1. Al$_3$AsPSb (P3m1, #156): GGA-PBEsol m$_e$* 0.33 m_0
2. O$_4$PbTi (Cmmm, #65), +2.4% equibiaxial strain in (001): DFT-LDA m$_e$* 0.27 m_0